Simulation summary

zinc-blende indium arsenide in F-43m was studied in optB88-vdW, where its TO phonon wavenumber at the Brillouin zone centre equals 201 cm-1. Measurements on it find a zone-centre TO phonon of 210 cm⁻¹ (infrared reflection band edges).
rock-salt potassium fluoride was studied in r2SCAN, where its TO phonon wavenumber at the Brillouin zone centre equals 193 cm-1. Experiment gives it a zone-centre TO phonon of 191 cm⁻¹ (table mostly at 300 K).
Within PBE0, anatase TiO2 in I41/amd (remark: the highest polar mode's) is found to have a TO phonon wavenumber at the Brillouin zone centre of 425 cm-1.
rock-salt rubidium bromide was studied in vdW-DF3-opt2, where its TO phonon wavenumber at the Brillouin zone centre equals 94.4 cm-1. In experiments on RbBr (Fm-3m), the zone-centre TO phonon is 89.3 cm⁻¹ (infrared absorption maximum).